Calculated properties

TS1 for aqueous H2O2 oxidation of the Ga-P bond in the GaP cluster Ga(OH)2(H2O)-PH2, 6 further explicit waters, etchant at 1 mol/L, multistep oxidation; at this point: Ga-O forms
functional: ωB97M-V/SMD//B3LYP-D4
Ga-P Wiberg bond order (bond to the leaving group): 0.97
intrinsic atomic orbital charge on the central Ga: 1.07 e
intrinsic atomic orbital charge on the leaving P: -0.19 e
Ga-O Wiberg bond order (forming bond): 0.15